formula  system  theory  remark  ²H quadrupole coupling constant C_Q [MHz]  electric field gradient asymmetry parameter
am-InGaZnO4  H atom (neighbours Zn at 1.82 Å (which has 4 O), In at 1.84 Å (4 O); nearest O at 2.50 and 2.54 Å) at an O vacancy holding two H (charge 0; as two H on metals; the missing O was bonded to 2 In, 1 Ga and 1 Zn; nearest metals In at 2.1 Å, Zn at 2.2 Å, Ga at 2.3 Å, In at 2.6 Å and Zn at 3.0 Å)  HSE06 on r²SCAN geometries  such values missed their lab check, which had only other elements; a learned potential made the glass; the sign means little, as η is near 1  0.037  0.92